[PBE+D3(BJ)] Sb₄Se₅S (Pmn2₁): electron effective mass = 0.38 electron masses
[r2SCAN+D3(BJ)] CdAl₂O₄ (I4₁/amd), Tl substituting for Cd, 1 in every 4 substituted (remark: doubtful): net spin moment of the cell = 0.375 μB, largest spin moment on one atom = 0.101 μB